alpha-CaB2H8 (space group Fddd), neutral Ca interstitial, 44-atom cell | r2SCAN meta-GGA | largest shift of a host atom: 0.288 Å
Ga8NP7 (space group R3), neutral Va_Ga (site 4 of 4), 32 atoms/cell | r2SCAN meta-GGA | largest shift of a host atom: 0.358 Å